Simulation summary

When Bi1 Cl6 Y1 in R3̄ is calculated with r2SCAN+rVV10, the volume per atom is 27.9 Å3/atom.
When As6 Be4 Ca3 Zn2 in P3̄m1 is calculated with DD-r2SCANH with spin-orbit coupling, the computed VBM–CBM gap is 1.20 eV.
When Ca2ZnSi2O7 (P-421m) is measured, the density is 3.4 g/cm³ (hardystonite, natural mineral, from specific gravity). We ran r2SCAN+rVV10 on Ca2ZnSi2O7 in P-421m and found that its crystal density is 3.46 g/cm^3, its energy relative to competing phases is 5 meV atom⁻¹ and its E_coh per atom is 6.01 eV atom⁻¹.
When the Sn defect in Al₂₄Ga₂₄N₄₈ (−2% strain) is calculated with HSE (32% exact exchange), the ΔE vs. unstrained binaries is 56 meV per cation.
We ran r2SCAN meta-GGA on B2 O5 Sn1 in C2 and found that its net magnetization is 0.00 Bohr magnetons per atom.
We ran DFT (PBE) on the Sn1 Th3(111) surface in Pm3̄m and found that its workfunction is 3.53 eV.
When B1 Bi1 O3 in P2₁/c is calculated with r2SCAN meta-GGA, the formation enthalpy is -1.93 eV atom⁻¹.
We ran PBE-D3 on HF with trifluoroacetic acid, 120 °C, 20000 Pa (remark: the pressure is the additive's, beside 1,000 Pa of HF) and found that its helper's saddle-point energy on nitride is -0.64 eV, its fraction of the nitride etch rate due to the additive is 1, its E(TS) on oxide with the co-reactant is 0.03 eV, its log10 etch rate (nitride, nm/min) is 2.79 and its log10 of the selectivity toward nitride is 8.24.